Calculated properties

compound	symmetry	system	functional	remark	result
InGaZnO₄ in the amorphous phase	-	In atom (with a share of the trapped electrons; neighbours O at 2.07, 2.19, 2.37, 2.37 and 2.46 Å; nearest metal Zn at 2.71 Å; 2.0 Å from the defect) at an O vacancy (charge 0; the missing O was bonded to 1 In and 3 Zn; nearest metals Zn at 1.7 Å, Zn at 1.9 Å, In at 2.0 Å, Zn at 2.5 Å and Ga at 3.5 Å)	r2SCAN ΔSCF	not checked against measurements; a learned potential made the glass; it may ionize in a larger cell	In 3d XPS binding energy shift vs. the mean over In atoms in the defect-free film -0.78 eV
fcc Cu bicrystal boundary of Σ3 asymmetric tilt type, (110)∥(114), tilt axis [11̄0]	-	-	DFT-r2SCAN	this method missed its lab check	excess energy of the grain boundary per unit area 0.475 J/m^2; interfacial excess volume per unit area 0.12 Å
clean NiAl(110)	-	surface Al atom (bonded to 6 Ni and 4 Al, and to O of the adsorbate; 0.1 Å above the adsorbate-free surface's top heavy atom; one of 2 alike) beside reacted CO2 (split into O (on Al and Ni) and CO (on Ni)), areal coverage of 1.08 per square nanometer	PBEsol ΔSCF on r2SCAN+rVV10 geometries	its lab check passed, but had no case like this; other products may be lower	Al 2p3/2 BE shift from the substrate signal 0.40 eV
one Mo atom on free-standing monolayer 1H-MoSe2 with two neighbouring empty Se columns	-	-	r2SCAN+rVV10	not checked against measurements; leaving the opening costs more	cross-layer diffusion barrier starting at the landing site 0.92 eV
an adlayer of N(CH3)2 on N/Ti-terminated TiN(100)	-	1.07 nm² cell	rev-vdW-DF2	not checked against measurements	integral formation energy per adsorbate at 0.9 nm⁻² coverage, vs. CH₄(g), NH₃(g) and H₂(g) 1.26 eV; integral formation energy per adsorbate at 1.9 nm⁻² coverage, vs. CH₄(g), NH₃(g) and H₂(g) 1.21 eV; integral formation energy per adsorbate at 2.8 nm⁻² coverage, vs. CH₄(g), NH₃(g) and H₂(g) 1.19 eV; integral formation energy per adsorbate at 3.7 nm⁻² coverage, vs. CH₄(g), NH₃(g) and H₂(g) 1.18 eV; integral formation energy per adsorbate at 4.7 nm⁻² coverage, vs. CH₄(g), NH₃(g) and H₂(g) 1.27 eV; integral formation energy per adsorbate at 5.6 nm⁻² coverage, vs. CH₄(g), NH₃(g) and H₂(g) 1.44 eV
amorphous Ga2O3	-	O atom (bonded to 4 Ga; 2.89 Å from the defect) at an O vacancy holding two H (charge 0; as two H on metals; the missing O was bonded to 3 Ga; nearest metals Ga at 1.6 Å, Ga at 1.8 Å, Ga at 2.7 Å, Ga at 2.8 Å and Ga at 3.4 Å)	DFT-r2SCAN	not checked against measurements; a learned potential made the glass; with the core hole its sign may differ	initial-state oxygen 1s core-electron binding energy minus its mean value in the film without defects 0.92 eV; defect-induced initial-state shift in the O 1s binding energy of the same atom 0.11 eV
h-BN	P63/mmc	vacancy of N, at the measured lattice, charge 0, spin 1/2, about Cs symmetry, nucleus: N with 3 B at 1.44 to 1.45 Å, 3.12 Å from the atom with the most spin	DD-PBE0 on HSE06 geometries	-	a_iso(¹⁴N) 3.29 MHz; nitrogen-14 anisotropic hyperfine parameter (A∥ − a)/2 0.78 MHz; quadrupolar coupling constant CQ for nitrogen-14 -0.11 MHz; ∫(ρ↑ − ρ↓) dV over the atom's Voronoi cell 0.017 electrons
hydroxylated monoclinic HfO2(-111), with 2.3 terminal OH and 2.3 bridging OH per nm²	-	F atom (bonded to Xe) of intact adsorbed XeF2, coverage 0.76 per nm²	r2SCAN ΔSCF on r2SCAN+rVV10 geometries	its lab check passed, but had no case like this; at best metastable, as a reacted form is lower; less sure, as electrons probably drifted into a level that the hole pulls down	F 1s BE (vs. E_vac of the adsorbate-free surface, one-point calibration to experiment) 690.26 eV